DFT results

| compound | case | method | remark | trap energy E$_T$ − E$_V$ for the 0/-1 transition, with E$_V$ of 4H-SiC [eV] |
|---|---|---|---|---|
| Si vacancy near the interface of nitridated SiO$_2$ with the polar faces of 4H-SiC | 3.8 Å into the 4H-SiC from interface 2, the C face, (000-1), of 4H-SiC against nitrided SiO2, at a site bonded to 4 C | HISS | one site in one model; a metastable level in HSE06; the defect moves or rebonds away from this site; the same calculation in HSE06 missed its lab check | 1.89 |